Simulation summary

* bare Ru(0001), band of the skeletal bend at CH bonded to two C and N (mixed with the rock of CH3 bonded to C; Ru-N stretch of N bonded to two C and Ru; the highest in wavenumber of 3 such; one mode per cell) at the reacting site after the step SiH3(NiPr2) → SiH3* + NiPr2*, 1.0 nm² cell: r2SCAN+rVV10 (remark: such values missed their lab check in r2SCAN+rVV10; the product may have lower forms) harmonic wavenumber 429 cm-1, harmonic wavenumber with D in place of H 366 cm-1
* amorphous indium gallium oxide with an atomic In:Ga ratio of 1:2, In atom (bonded to 6 O; 3.67 Å from the defect) at interstitial H (charge -1; as a hydroxyl; nearest metals Ga at 2.5 Å, Ga at 2.5 Å, Ga at 2.5 Å, Ga at 2.6 Å and In at 2.8 Å): r2SCAN meta-GGA (remark: not checked against measurements; a learned potential made the glass; metals trap two of the electrons, and in HSE06 such forms are almost never as stable as charge +1; includes a lasting rearrangement of the glass; without the cell's charged background, about 0.2 eV higher per unit of positive charge; with the core hole its sign may differ) initial-state In 1s binding-energy shift (relative to its element's mean in the defect-free film) 0.55 eV, initial-state In 1s binding-energy shift (relative to the same atom without the defect) 0.21 eV
* Co (Fm-3m), [110] tensile deformation with full transverse and shear relaxation: DFT (PBEsol) stiffness of the softest long-wavelength acoustic wave (at 5% tensile strain) 42.1 GPa
* ZnGaInO4 (P2/m), W-for-Ga substitution, Ga and Zn ordered in rows, charge +1, spin 1, about Cs symmetry, nucleus: In with 6 O at 2.15 to 2.26 Å, 3.7 Å from the atom with the most spin: DD-PBE0 on HSE06 geometries (remark: the isotropic part lacks core polarization) isotropic ¹¹⁵In hyperfine coupling a 36.7 MHz, axial ¹¹⁵In hyperfine coupling b (A∥ = a + 2b) 1.28 MHz
* Al3YN4 (Cm), Pd-for-Al substitution, chemically ordered alloy, 2a site, 4 N neighbors, mean bond length 1.95 Å, elemental reservoirs: HSE06 hybrid DFT (remark: a hybrid suits this metal reservoir poorly; not checked against measurements) formation energy with Fermi level at valence band top (charge -2) 10.00 eV, formation energy with Fermi level at valence band top (charge -3) 13.26 eV
* amorphous indium zinc oxide with an atomic In:Zn ratio of 5:1, In atom (bonded to 6 O; 3.61 Å from the defect) at interstitial H (charge -1; as H on metal; nearest metals Zn at 1.8 Å, In at 2.0 Å, In at 3.3 Å, In at 3.3 Å and In at 3.4 Å): HSE06 on r2SCAN geometries (remark: such values missed their lab check, which had only other elements; a learned potential made the glass; usually not the lowest form at this charge) quadrupole coupling C_Q of ¹¹⁵In -201 MHz
* amorphous In-Ga-Zn-O (In:Ga:Zn = 4:1:1), H atom (neighbours In at 1.85 Å (which has 4 O), In at 1.99 Å (4 O), In at 2.35 Å (4 O); nearest O at 2.44 and 2.61 Å) at an O vacancy with one H 2.5 Å away (charge -1; as H on metal; the missing O was bonded to 4 In; the metals nearest to the vacant site are In at 1.9 Å, In at 2.0 Å, In at 2.0 Å, In at 2.4 Å and In at 3.7 Å): HSE06 on r2SCAN geometries (remark: such values missed their lab check, which had only other elements; a learned potential made the glass; the structure isn't a minimum in HSE06; it may ionize in a larger cell; metals trap two of the electrons, and in HSE06 such forms are almost never as stable as charge +1; includes a lasting rearrangement of the glass) quadrupole coupling C_Q of ²H 0.060 MHz, field-gradient asymmetry η 0.37
* amorphous In-Zn oxide (In:Zn = 2:1), In atom (bonded to 5 O; 3.75 Å from the defect) at an O vacancy with one H 2.5 Å away (charge -1; as H on metal; the missing O was bonded to 4 In; the metals nearest to the vacant site are In at 1.6 Å, In at 1.9 Å, In at 2.4 Å, In at 2.6 Å and Zn at 3.6 Å): r2SCAN meta-GGA (remark: not checked against measurements; a learned potential made the glass; it may ionize in a larger cell; metals trap two of the electrons, and in HSE06 such forms are almost never as stable as charge +1; without the cell's charged background, about 0.2 eV higher per unit of positive charge; with the core hole its sign may differ) initial-state In 1s binding-energy shift (relative to its element's mean in the defect-free film) 0.15 eV, initial-state In 1s binding-energy shift (relative to the same atom without the defect) -0.17 eV
* GaAs (F-43m), ordered Mn-for-Ga substitution (1 per 8 Ga sites), Ga7MnAs8 (F-43m), uncharged cell, stretched in the [111] direction with all other strains free to relax: r2SCAN meta-GGA (remark: not checked against measurements; earlier instabilities weren't tested) ideal tensile strength (first peak of the true stress) 12.6 GPa, engineering tensile strain at the peak stress 16.6 %, change in the ideal tensile strength from the pure host's -4.0 %
* gaseous SnCl(NMe2), name: chloro(dimethylamido)tin: G0W0@ωB97X-D3(BJ)//ωB97X-D3(BJ) (remark: not checked against measurements) binding energy of occupied level 14 (counted from the highest, with levels of like energy grouped) 27.6 eV
* amorphous indium gallium oxide with an atomic In:Ga ratio of 2:1, O atom (bonded to 3 In and 1 Ga; 3.76 Å from the defect) at an O vacancy holding one H (charge -1; as H on metal; the missing O was bonded to 2 In and 1 Ga; nearest metals Ga at 1.9 Å, In at 2.1 Å, In at 2.3 Å, In at 3.2 Å and Ga at 3.3 Å): HSE06 on r2SCAN geometries (remark: such values missed their lab check; a learned potential made the glass; metals trap two of the electrons, and in HSE06 such forms are almost never as stable as charge +1) quadrupole coupling C_Q of ¹⁷O -1.48 MHz
* amorphous In-Ga-Zn-O (In:Ga:Zn = 1:4:1), O atom (of a hydroxyl; neighbours Ga at 1.89 Å (which has 4 O), In at 2.35 Å (6 O), Zn at 2.38 Å (5 O); H at 0.970 Å; 0.97 Å from the defect) at interstitial H (charge +1; as a hydroxyl; nearest metals Ga at 2.4 Å, In at 2.7 Å, Ga at 3.0 Å, Zn at 3.1 Å and Ga at 3.4 Å), convolved with a 1 eV broadening function, energies calibrated on the observed peak of ZnO: LAK with a full core hole on r2SCAN geometries (remark: such values missed their lab check; a learned potential made the glass) onset of the O K-edge absorption (where the cross-section reaches 0.25 Mb) 533.67 eV, centroid of the O K-edge absorption (over 528 to 548 eV) 539.39 eV, peak energy of the O K-edge absorption (1st of 3 peaks) 535.6 eV, peak energy of the O K-edge absorption (2nd of 3 peaks) 539.8 eV, peak energy of the O K-edge absorption (3rd of 3 peaks) 546.5 eV
* (Lu + F)-doped rutile TiO2 (16-f.u. cell, 1 Ti replaced with Lu, 1 O replaced with F), most stable of the configurations tested, unstressed, monoclinic Cm, axes as in ideal rutile with a ≤ b: DFT-LDA (remark: not checked against measurements; the rutile cell can't hold a distortion that may lower it; undoped rutile TiO2 comes out much too soft; includes local shifts around the defects) mean polar displacement of Ti along a 0.006 Å, mean polar displacement of Ti along b 0.006 Å, mean polar displacement of Ti along c 0.011 Å
* gaseous TeCl(NHMe), name: chloro(methylamido)tellurium: binary-encounter-Bethe (BEB) theory on G0W0 levels//ωB97X-D3(BJ) (remark: this method missed its lab check) peak total electron-impact ionization cross section 14.6 Å²
* interstitial H in amorphous In-Zn oxide (In:Zn = 1:2), 156-atom sample no. 3: HSE06 + transition-state theory with r2SCAN prefactors (remark: a learned potential made the glass; the activation energy is too high, to judge by measurements) activation energy of the defect's diffusivity (charge +1, 100 to 400 °C) 1.14 eV, log10 of the diffusivity's Arrhenius prefactor in cm²/s (charge +1, 100 to 400 °C) -1.4
* reaction Pt(MeCp)(CH3)3* + H* → Pt(CH3)3* + MeCpH* on Pt(111), MeCpH: 1-methylcyclopentadiene: harmonic transition-state theory on r2SCAN+rVV10//rev-vdW-DF2 (remark: the same calculation in rev-vdW-DF2 missed its lab check on barriers; only an estimate, as no saddle converged) log10 of the forward rate constant in s⁻¹ (200 °C, per site at unit coverages) 6.2, log10 of the forward rate constant in s⁻¹ (300 °C, per site at unit coverages) 7.4, log10 of the forward rate constant in s⁻¹ (400 °C, per site at unit coverages) 8.3, log10 of the backward rate constant in s⁻¹ (300 °C, per site at unit coverages) -10.6
* dissociation of adsorbed CH3CH2I to adsorbed CH3CHI and H on Rh(111) with 1.9 preadsorbed acetylacetonate ligands per nm², 1.57 nm² cell, acac: acetylacetonate: optB88-vdW//rev-vdW-DF2 (remark: the same calculation in rev-vdW-DF2 missed its lab check on clean surfaces' barriers) activation barrier from the adsorbed reactant 0.95 eV, reverse activation barrier from the separately adsorbed products 0.82 eV
* a shorted capacitor of polar (Pca21) Hf0.5Zr0.5O2 (001) between Mo(110) electrodes, 8 cation planes thick, ordered alloy, bcc Mo strained to fit the film, abrupt single-domain model, polarization counted from cubic fluorite, polarized from bottom to top, with one added O atom between cation planes 7 and 8 from the bottom, one per 79 Å², neutral cell, planes counted from the interface that the polarization points away from: r2SCAN+rVV10 (remark: not checked against measurements; the defect may be spread over several sites) defect-induced band shift relative to the Fermi level in cation plane 7 0.27 eV, defect-induced band shift relative to the Fermi level in cation plane 8 0.04 eV
* 4H-SiC (P63mc), complex of a Ga-for-Si substitution and a Mg-for-Si substitution, 4H polytype, charge -1, spin 1, on the hexagonal site of Si and the quasi-cubic site of Si, about C1 symmetry, nucleus: C with 2 Si at 1.81 to 1.82 Å, 1 Ga at 1.98 Å and 1 Mg at 2.11 Å, with the most spin: PBEsol on HSE06 geometries (remark: the ground state is unsure) isotropic ¹³C hyperfine coupling a 15.3 MHz, axial ¹³C hyperfine coupling b (A∥ = a + 2b) 19.9 MHz, net spin on the atom (in its Voronoi cell) 0.448 electrons
* Zn2SnO4 (P4122) containing 7.7×10²⁰ cm⁻³ substitutional Ga on Zn sites (3.12% site fraction), r2SCAN cell dimensions of the dopant-free crystal, periodic neutral dopants on 6-coordinate sites with O ligands, local point group 2, spin-orbit effects excluded: TASK on r2SCAN geometries (remark: not checked against measurements; another form is close in energy, and other methods may prefer it) number of free electrons per dopant 1
* gaseous CoH(CO)3, name: tricarbonylhydridocobalt: G0W0@ωB97X-D3(BJ)//ωB97X-D3(BJ) (remark: not checked against measurements) binding energy of occupied level 1 (counted from the highest, with levels of like energy grouped) 7.6 eV, binding energy of occupied level 2 (counted from the highest, with levels of like energy grouped) 8.2 eV, binding energy of occupied level 3 (counted from the highest, with levels of like energy grouped) 8.4 eV, binding energy of occupied level 4 (counted from the highest, with levels of like energy grouped) 9.5 eV, binding energy of occupied level 5 (counted from the highest, with levels of like energy grouped) 10.9 eV, binding energy of occupied level 6 (counted from the highest, with levels of like energy grouped) 14.9 eV
* gas-phase fragmentation Mg(OH)(Me-amd) → Mg(OH) + Me-amd, Me-amd: N,N'-dimethylacetamidinato: CCSD(T)//ωB97X-D3(BJ) (remark: not checked against measurements) bond dissociation energy at 0 K 4.42 eV
* iPrOH adsorbed on bare In0.5Ga0.5As(110), adsorbed as the whole molecule, 0.69 per square nanometre: rev-vdW-DF2//r2SCAN+rVV10 (remark: the same calculation in r2SCAN+rVV10 missed its lab check; the alloy is an ordered stand-in) adsorption energy (negative if bound) -0.93 eV
* amorphous Ga2O3, O atom (bonded to 3 Ga; 2.65 Å from the defect) at an O vacancy holding one H (charge -1; as H on metal; the missing O was bonded to 3 Ga; nearest metals Ga at 2.0 Å, Ga at 2.0 Å, Ga at 2.6 Å, Ga at 2.7 Å and Ga at 3.0 Å): r2SCAN meta-GGA (remark: such values missed their lab check; a learned potential made the glass; metals trap two of the electrons) quadrupole coupling C_Q of ¹⁷O 4.50 MHz, field-gradient asymmetry η 0.50